Q: What does DFT (r2SCAN) give for the magnesium gallium sulfide Mg3Ga2S6 in R3?
A: The hole effective mass including the polaron correction is 4.6 mₑ.

Task: estimate the DFT (r2SCAN) result for Bi2InO4F in C2/m.
Answer: hole effective mass including the polaron correction 3.8 mₑ